Simulation summary

Formula	Symmetry	System	Method	Remark	Result
Cs2BeO2	C2/m, no. 12	neutral V_{Cs} defect (5-fold site), supercell of 30 atoms	r²SCAN+rVV10	-	cell spin magnetic moment 1 μ_B; maximum spin magnetic moment on a single atom 0.249 μ_B
germanium	P-3m1, no. 164	Mo_{Ge} defect, substituted fraction x = 1/36	r2SCAN meta-GGA	-	cell spin magnetic moment 2 μ_B; maximum spin magnetic moment on a single atom 1.521 μ_B
alpha-nickel(II) molybdate	-	Re_{Mo} defect (site 2 of 2), substituted fraction x = 1/4	r²SCAN+rVV10	-	cell spin magnetic moment 7 μ_B; maximum spin magnetic moment on a single atom 1.652 μ_B
AcCN2F	P21/m, no. 11	neutral V_{F} defect, supercell of 40 atoms	DFT (PBEsol)	-	cell spin magnetic moment 1 μ_B; maximum spin magnetic moment on a single atom 0.049 μ_B
LiTl2TiCl6	R-3, no. 148	In_{Tl} defect, substituted fraction x = 1/8	r2SCAN meta-GGA	-	cell spin magnetic moment 4 μ_B
CsScCdBr6	P312, no. 149	S_{Br} defect, substituted fraction x = 1/18	r²SCAN+rVV10	-	cell spin magnetic moment 1 μ_B; maximum spin magnetic moment on a single atom 0.617 μ_B
LiTl2SbCl6	C2/m	neutral Tl vacancy, 30-atom cell	DFT (PBEsol)	-	cell spin magnetic moment 1 μ_B; maximum spin magnetic moment on a single atom 0.189 μ_B
ZrTi2SnS8	P3m1, no. 156	Cl_{S} defect (site 2 of 8), substituted fraction x = 1/24	rVV10	doubtful: the moment doesn't fit the electron count, so bands are partly filled on this k-mesh	cell spin magnetic moment 0.572 μ_B; maximum spin magnetic moment on a single atom 0.074 μ_B